Calculated properties

formula  space group  case  method  remark  surface energy [J/m2]
Mg2Au4AgAl  R-3m  (11-20) surface, 9.1 Å film  HSEsol  doubtful: it includes the strain energy of another functional's geometry  1.04
(110) Ba2Zn surface  I4/mmm  slab thickness = 8.6 Å  DFT-LDA  doubtful: it includes the strain energy of another functional's geometry  0.66
(11-20) CrRh3 surface  P-6m2  slab thickness = 4.0 Å  GGA-PBEsol  -  2.94
(110) ordered Cd0.5Zn0.5S surface  Pmn2_1  slab thickness = 3.4 Å  MACE-MPA-0 (machine-learned potential)  -  0.23
(100) Pd8AgZn2 surface  C2/m  slab thickness = 19.6 Å  optPBE-vdW  doubtful: it includes the strain energy of another functional's geometry  1.54
(110) CsPSSe2 surface  Immm  slab thickness = 22.7 Å  HSE  -  0.05
(11-20) theta-tantalum mononitride surface  P-6m2  slab thickness = 4.4 Å  GGA-PBEsol  -  3.53
(010) Tl2PdHgCl6 surface  C2/m  slab thickness = 10.2 Å  MACE-MPA-0 (machine-learned potential)  -  0.14
(10-10) Y3Rh2NiIn3 surface  P-62m  slab thickness = 12.8 Å  r²SCAN+rVV10  doubtful: it includes the strain energy of another functional's geometry  1.63
(11-20) NiAuSn6 surface  R-3  slab thickness = 12.7 Å  r²SCAN+rVV10  doubtful: it includes the strain energy of another functional's geometry  0.70
Pt2Cu  Cmcm  (001) surface, 3.9 Å film  rMS-RPBEl  doubtful: it includes the strain energy of another functional's geometry  2.04
(0001) Co2GaGe2 surface  P-3m1  slab thickness = 9.4 Å  rMS-RPBEl  doubtful: it includes the strain energy of another functional's geometry  1.18
TiW  Cmme  (010) surface, 9.1 Å film  r²SCAN  -  2.59
(001) NaCrF6 surface  Fm-3m  slab thickness = 8.1 Å  r²SCAN  doubtful: the reference from which the result counts may be unsound  0.00
(10-10) AuPd2InSn2 surface  P-3m1  slab thickness = 4.0 Å  GGA-PBEsol  -  0.73
CuIn3  P21/m  (110) surface, 7.1 Å film  DFT-LDA  doubtful: it includes the strain energy of another functional's geometry  0.67
(001) Ti4Nb2Mo surface  P-1  slab thickness = 6.0 Å  PET-OMAD-S (machine-learned potential)  -  2.05
(110) Y3ScAg2 surface  P4/mmm  slab thickness = 10.1 Å  rMS-RPBEl  doubtful: it includes the strain energy of another functional's geometry  0.95
(0001) ordered W0.5Mo0.5Ru3 surface  P-3m1  slab thickness = 8.6 Å  HSE  doubtful: it includes the strain energy of another functional's geometry  2.71
CaP3 (calcium triphosphide)  C2/m  (100) face, slab thickness = 7.9 Å  r²SCAN  -  1.06
(100) EuAu2Ge2 surface  I4/mmm  slab thickness = 8.8 Å  HSE  doubtful: it includes the strain energy of another functional's geometry  0.84
Li2PtH6 (lithium hexahydridoplatinate(IV))  Fm-3m  (111) face, slab thickness = 15.3 Å  optB88-vdW  doubtful: it includes the strain energy of another functional's geometry  0.30
Ti4TaAl5  P4/mmm  (110) surface, 7.9 Å film  r²SCAN  -  1.88
(100) Nb2In5 surface  P4/mbm  slab thickness = 15.0 Å  DFT-LDA  doubtful: it includes the strain energy of another functional's geometry  1.52
(010) Ta11W surface  Cmmm  slab thickness = 6.9 Å  PET-OMat-S (machine-learned potential)  -  2.27
(110) YZn4Ga2 surface  Cmmm  slab thickness = 7.7 Å  PET-MAD-S 1.6 (machine-learned potential)  -  1.23
(100) CaPd2InGa surface  P4/nmm  slab thickness = 8.7 Å  WC  doubtful: it includes the strain energy of another functional's geometry  0.99
(100) Cu2InAlTe4 surface  I-4  slab thickness = 12.2 Å  r²SCAN  -  0.61
(110) MnRuNiGa surface  F-43m  slab thickness = 4.1 Å  HSE  doubtful: it includes the strain energy of another functional's geometry  1.82
LaNi2GeN  Cmcm  (100) surface, 5.5 Å film  r²SCAN  -  1.74
(11-20) α-Zr2N2S surface  -  slab thickness = 3.6 Å  WC  doubtful: it includes the strain energy of another functional's geometry  1.65
Co5Pd3  R3m  (11-20) surface, 6.5 Å film  r²SCAN  -  1.86